DFT results

## H_i in a-In-Sn-Zn-O (In:Sn:Zn = 3:1:2), mean over sites
DD-PBE0 results
remark: a learned potential made the glass; not checked against measurements; leaves out levels buried in the valence band, so may be too shallow; some of its traps are shallow in r2SCAN, and may ionise in a larger cell
occupied Kohn–Sham defect level relative to the CBM, q = -1, hydroxyl beside two trapped electrons: -1.36 eV

## O vacancy in amorphous Ga–Sn–O with a cation ratio Ga:Sn of 1:1, mean over sites
r2SCAN results
remark: a learned potential made the glass; probably too shallow; leaves out levels buried in the valence band, so may be too shallow; some of its traps are shallow in r2SCAN, and may ionise in a larger cell
occupied Kohn–Sham defect level relative to the CBM, q = 0: -1.06 eV

## H_i in a-In-Al-Zn-O (In:Al:Zn = 3:1:2), mean over sites
DD-PBE0 results
remark: a learned potential made the glass; not checked against measurements; leaves out levels buried in the valence band, so may be too shallow; some of its traps are shallow in r2SCAN, and may ionise in a larger cell
occupied Kohn–Sham defect level relative to the CBM, q = -1, hydroxyl beside two trapped electrons: -1.52 eV

## O vacancy capturing one H in amorphous In-Sn-O (In:Sn = 5:1), mean over sites
HSE06 (relaxed in HSE06) results
remark: a learned potential made the glass; not checked against measurements; leaves out levels buried in the valence band, so may be too shallow; some of its traps are shallow in r2SCAN, and may ionise in a larger cell
occupied Kohn–Sham defect level relative to the CBM, q = -1: -0.66 eV